DFT results

At the HSE06+BSE level, Sc2Ga3N5 [Imm2] (on the lattice of Sc2Al3N5) shows an Eb (lowest direct exciton) of 0.268 eV and a BSE refractive index at 589 nm of 2.480.